Relaxed structures from a DFT study of these cases:
- solid Cr(C16H22Si2) (C16H22Si2 has SMILES C[Si](C)(c1ccccc1)[Si](C)(C)c1ccccc1); molecular crystal
- gaseous Cr(C16H22Si2) (C16H22Si2 has SMILES C[Si](C)(c1ccccc1)[Si](C)(C)c1ccccc1)

They can include metastable forms, forms that only their symmetry keeps from distorting, and reference structures, such as a clean host or a free molecule. Many lattices were held, and may come from another functional.

The crystal (Cr(C16H22Si2)), relaxed in rev-vdW-DF2 with the lattice free:
{"group": "Pnma", "cell": {"a": 13.18, "b": 11.858, "c": 9.69}, "sites": [["C", "4c", 0.0056, 0.25, 0.3773], ["C", "4c", 0.0337, 0.25, 0.8193], ["C", "4c", 0.1473, 0.75, 0.4096], ["C", "4c", 0.1792, 0.25, 0.5986], ["C", "8d", 0.0339, 0.6468, 0.5681], ["C", "8d", 0.0701, 0.1465, 0.7651], ["C", "8d", 0.1093, 0.6468, 0.4628], ["C", "8d", 0.1278, 0.1197, 0.1526], ["C", "8d", 0.1423, 0.1467, 0.6561], ["C", "8d", 0.1656, 0.6191, 0.919], ["Cr", "4c", 0.0158, 0.25, 0.5991], ["H", "4c", 0.0245, 0.75, 0.1004], ["H", "4c", 0.2028, 0.75, 0.3257], ["H", "8d", 0.0031, 0.5659, 0.6032], ["H", "8d", 0.0404, 0.0666, 0.8043], ["H", "8d", 0.0615, 0.114, 0.0837], ["H", "8d", 0.1158, 0.6083, 0.0095], ["H", "8d", 0.1179, 0.6244, 0.8257], ["H", "8d", 0.1315, 0.0416, 0.2141], ["H", "8d", 0.1353, 0.5668, 0.4189], ["H", "8d", 0.1669, 0.0658, 0.6127], ["H", "8d", 0.1963, 0.1228, 0.0873], ["H", "8d", 0.2119, 0.542, 0.91], ["Si", "4c", 0.1238, 0.25, 0.2643], ["Si", "4c", 0.2465, 0.75, 0.9307]]}

A free molecule (16 C, 1 Cr, 22 H and 2 Si atoms), relaxed in rev-vdW-DF2:
41
pbc="F F F"
H 2.981 2.441 -1.368
H 1.912 2.952 -0.038
H 1.587 3.503 -1.694
H 1.944 0.466 -3.567
H 0.277 -0.16 -3.502
H 0.563 1.554 -3.864
H -2.643 3.026 0.761
H -1.643 3.839 -0.471
H -0.894 3.243 1.024
H -3.681 1.05 -1.438
H -2.667 1.89 -2.642
H -2.529 0.131 -2.44
H 2.123 -3.395 2.048
H -0.824 -3.088 3.164
H 2.63 -1.048 2.799
H 1.189 -3.791 -0.254
H -0.28 -0.746 3.901
H -1.721 -3.489 0.848
H 2.202 0.879 1.279
H 0.757 -1.872 -1.783
H -0.617 1.172 2.346
H -2.061 -1.579 -0.716
C 1.933 2.645 -1.095
C 0.913 0.704 -3.256
C -1.659 3.019 0.264
C -2.679 1.077 -1.897
C 1.986 -2.556 1.359
C -1.024 -2.243 2.499
C 2.272 -1.233 1.782
C 1.46 -2.779 0.061
C -0.718 -0.922 2.914
C -1.53 -2.468 1.193
C 2.027 -0.137 0.91
C 1.217 -1.68 -0.808
C -0.914 0.169 2.023
C -1.725 -1.374 0.305
C 1.491 -0.337 -0.401
C -1.417 -0.034 0.699
Si 0.849 1.132 -1.418
Si -1.348 1.361 -0.586
Cr 0.264 -1.321 1.062

A free molecule (16 C, 1 Cr, 22 H and 2 Si atoms), relaxed in rev-vdW-DF2:
41
pbc="F F F"
H -0.234 -1.488 3.88
H -1.903 -1.091 3.395
H -0.639 0.166 3.378
H -1.789 -3.469 1.363
H -0.501 -3.551 0.135
H -0.107 -3.812 1.847
H 3.71 0.462 1.763
H 3.015 -0.738 2.884
H 2.232 0.843 2.681
H 2.148 -2.526 -0.924
H 3.651 -1.644 -0.551
H 2.993 -2.828 0.608
H -3.129 2.015 -2.52
H -0.278 3.315 -3.023
H -2.889 2.786 -0.137
H -2.321 -0.275 -3.175
H 0.005 3.898 -0.592
H 0.437 1.05 -3.851
H -1.849 1.297 1.566
H -1.274 -1.772 -1.481
H 0.975 2.24 0.994
H 1.413 -0.614 -2.276
C -0.84 -0.897 3.174
C -0.734 -3.221 1.159
C 2.766 0.042 2.147
C 2.72 -2.043 -0.116
C -2.722 1.339 -1.763
C 0.2 2.607 -2.34
C -2.587 1.773 -0.419
C -2.267 0.048 -2.131
C 0.361 2.935 -0.97
C 0.604 1.329 -2.807
C -1.995 0.918 0.55
C -1.672 -0.803 -1.16
C 0.916 1.985 -0.07
C 1.163 0.385 -1.904
C -1.519 -0.384 0.2
C 1.325 0.688 -0.516
Si -0.424 -1.373 1.394
Si 1.734 -0.677 0.738
Cr -0.694 1.086 -1.13
